Task: estimate the TASK result for interstitial H near the interface of SiO2 on Si(110) (0.3 Å into the Si from interface 1, bonded to 1 Si at charge +1, bonded to 1 Si at charge -1) (remark: one site in one model; the same calculation in HSE06 missed its lab check).
Answer: +1/-1 CTL with respect to the VBM of Si 0.68 eV